Computed values

amorphous InGaZnO4, In atom (bonded to 6 O at 2.07 to 2.42 Å), defect-free, quenched sample 1 by LAK on r²SCAN geometries (remark: such values missed their lab check, which had only other elements; a learned potential made the glass) -> indium-115 quadrupolar coupling C_Q 118 MHz